DFT results

| Crystal | Space group | Case | Functional | Remark | A_iso(²⁹Si) [MHz] | Silicon-29 dipolar hyperfine coupling constant (A∥ − A_iso)/2 [MHz] |
|---|---|---|---|---|---|---|
| diamond cubic Si | Fd-3m | Fe on Si's site, charge -1, spin 5/2, about Td symmetry, nucleus: Si with 3 Si at 2.34 Å and 1 Fe at 2.39 Å, 2.39 Å from the atom with the most spin, mean of 4 alike | HSE06 | the isotropic part lacks core polarization | -8.29 | -2.65 |
| hafnon (HfSiO4) | - | defect pair of N substituting for O and the O vacancy, charge 0, spin 1/2, about Cs symmetry, nucleus: Si with 1 N at 1.63 Å and 2 O at 1.64 Å, with the most spin | HSE06 | this charge is never the stable one; the isotropic part lacks core polarization | -286 | -36.4 |
| α-quartz SiO2 | P3221 | Sc substituting for Si, charge 0, spin 1/2, about C1 symmetry, nucleus: Si with 4 O at 1.59 to 1.67 Å, 1.67 Å from the atom with the most spin | PBEsol on HSE06 geometries | HSE06, which gave the structure, may spread the hole too far; the isotropic part lacks core polarization | 24.1 | -0.65 |
| beta-Si3N4 | - | defect pair of Ge substituting for Si and the N vacancy, charge 0, spin 1/2, on the N site with 3 Si at a mean 1.73 Å, about Cs symmetry, nucleus: Si with 3 N at 1.71 to 1.73 Å, 3.25 Å from the atom with the most spin | PBEsol on HSE06 geometries | the isotropic part lacks core polarization | -362 | -25.4 |